DFT results

Compound, Space group, Case, Method, Remark, Result, experimental value
Ti3AuN, Pm-3m, +3% biaxial strain in the (001) plane, r2SCAN+SOC, -, electronic density of states near the Fermi level (within about 0.2 eV) 0.579 states/eV per atom; largest on-site spin moment 0.393 Bohr magnetons; magnitude of the largest atomic orbital magnetic moment 0.013 Bohr magnetons, -
V4GaSiN2, P-6m2, -, r²SCAN, -, electronic density of states near the Fermi level (within about 0.2 eV) 0.815 states/eV per atom, -
In2SnTe, I-42d, -, r²SCAN, -, isotropic shear modulus μ (Hill approximation) 16.92 GPa; aggregate Young's modulus Y (VRH) 43.93 GPa; elastic constant C11 50.17 GPa; elastic constant C12 30.00 GPa; elastic constant C13 28.46 GPa; elastic constant C33 52.69 GPa, -
ZrGeO4, I41/amd, -, MACE-MPA-0 (machine-learned potential), -, heat of formation -2.67 eV/atom, -
ScZrTi2P2, I4mm, -, WC, -, electronic density of states near the Fermi level (within about 0.2 eV) 0.744 states/eV per atom, -
Sc3Cu2Al, P4/mmm, on the lattice of Ti3Cu2Al, r2SCAN-L, -, electronic density of states near the Fermi level (within about 0.2 eV) 0.915 states/eV per atom, -
Cs4BaSr3Bi4, I-42m, -, r²SCAN, -, average electron effective mass 0.20 m_e, -
BaPbWO6, P312, -, HISS, -, calculated E_g^dir 3.322 eV, -
Pd2Ag2Zn, I4/mmm, -, HSE06, -, heat of formation -0.40 eV/atom, -
LaTi2PdIr, I4mm, -, MACE-MPA-0 (machine-learned potential), -, isotropic shear modulus μ (Hill approximation) 16.22 GPa; aggregate Young's modulus Y (VRH) 46.25 GPa; elastic constant C11 131.5 GPa; elastic constant C12 86.92 GPa; elastic constant C13 94.08 GPa; elastic constant C33 119.5 GPa, -
Ti2CoAl8, P4/mmm, -, GGA-PBEsol, -, "frequency of the lowest Γ-point optical mode (negative values denote imaginary frequencies) 138.7 cm-1; ρ_ab (phonon-limited, 300 K) 14.81 μΩ·cm; phonon-limited electrical resistivity ρ_c at room temperature 33.42 μΩ·cm; electron-phonon coupling strength λ 0.309; electronic mean free path at room temperature 9.982 nm", -
LaAuSe2, Pnnm, -3% biaxial strain in the (010) plane, PET-OMat-S+D3(BJ) (machine-learned potential), -, frequency of the lowest Γ-point optical mode (negative values denote imaginary frequencies) -29.25 cm-1, -
NiAu2Zn, Fm-3m, -, PET-OMat-S (machine-learned potential), without LO-TO splitting, maximum zone-center phonon frequency (no LO-TO splitting) 168 cm-1, -
Na2N2Cl, C2/m, -, r²SCAN, -, electronic density of states near the Fermi level (within about 0.4 eV) 0.403 states/eV per atom; largest normal-mode wavenumber at the simulation cell's Brillouin-zone center 1919 cm-1, -
RuIrGa2, P4/mmm, -, r²SCAN, -, atomic volume 13.6 Å3/atom, -
BaGa2O4, C2, -, GGA-PBEsol, -, static relative permittivity 12.1, -
TiTa2Mn, P4/mmm, -, HSE06, without LO-TO splitting, maximum zone-center phonon frequency (no LO-TO splitting) 284 cm-1, -
LiVCoAl, F-43m, -, PET-OMat-S+D3(BJ) (machine-learned potential), -, atomic volume 11.5 Å3/atom, -
SnSi7, I-42m, -2% biaxial strain in the (001) plane, TASK, -, calculated energy band gap 0.57 eV, -
B19 MoIr, Pmma, "-3% uniaxial strain along [001], other dimensions held", HSE06, -, calculated energy band gap 0.00 eV, "unstrained MoIr (Pmma): band gap = 0 eV (a metal, no gap)"
ScYN2, P2/m, -, GGA-PBEsol, -, B_0 186 GPa, -
YZrIr2Al, I-4m2, -1.2% uniaxial strain along [001], HSE06, -, atomic volume 19.7 Å3/atom, -
Ag7Sn, Fm-3m, +1.5% biaxial strain in the (111) plane, LDA, -, electronic density of states near the Fermi level (within about 0.2 eV) 0.252 states/eV per atom; total energy per atom referenced to zero strain 4.903 meV/atom; average in-plane stress (σ_xx + σ_yy)/2 (tensile > 0) 3.020 GPa, -
RbCdYBrCl5, P1, -, r²SCAN, -, heat of formation -2.12 eV/atom, -